Simulation summary

According to PBEsol+SOC, ZrVAs₂ (space group P6₃mc, No. 186) (on the lattice of ZrTiAs2) has a density of states within about 0.2 eV of the Fermi level of 0.951 states/eV per atom, a largest spin moment on one atom of 1.469 μB and a largest orbital moment on one atom, in size of 0.059 μB.

At the rVV10+SOC level, ordered CaGa₀.₅Al₀.₅ (space group R3m, No. 160) (on the lattice of Ba2GaAl) shows a density of states within about 0.2 eV of the Fermi level of 0.491 states/eV per atom.